First-principles data

Formula	System	Method	Remark	log10 θ$_{eq}$ of the intact molecule at 250 °C, neglecting reactions
hydroxylated α-cristobalite SiO$_{2}$(101) (4.9 single silanols/nm²)	bis(ethylcyclopentadienyl)ruthenium adsorbed on a full inhibitor layer of (dimethylamino)trimethylsilane (bound by SiMe3(NMe2) + H* → SiC3H9* + C2H7N; 2.5 per nm²), less one molecule per cell,, cell footprint 1.63 nm², gas pressure set to 10 Pa	transition-state theory on rev-vdW-DF2//r2SCAN+rVV10	not checked against measurements; with estimated vibrations	-8.1
non-crystalline Si$_{3}$N$_{4}$ with 4.3 surface NH$_{2}$ and 4.3 surface NH per square nanometer	RuO4 adsorbed on a full inhibitor layer of methanesulfonic acid (bound by MeSO3H + NH2* → CH3SO3* + NH3; 3.4 per nm²), less one molecule per cell,, cell footprint 1.16 nm², gas pressure set to 10 Pa	transition-state theory on optB88-vdW//r2SCAN+rVV10	not checked against measurements; one patch of a glass that a learned potential made; the slab has a lower form; with estimated vibrations	-4.6